Simulation summary

* water-solvated [Ag(C<sub>2</sub>H<sub>8</sub>N<sub>2</sub>)(OH)] complex, distorted T-shaped, singlet, ligand bound by 2 amine N; ligand, in any protonation state: ethylenediamine: ωB97M-V/SMD//B3LYP-D4 with no outer waters lowest Wiberg bond order from silver to the ligand's amine N 0.06, max WBI(Ag–N_amine) to the ligand 0.24, Ag–OH Wiberg bond index 0.30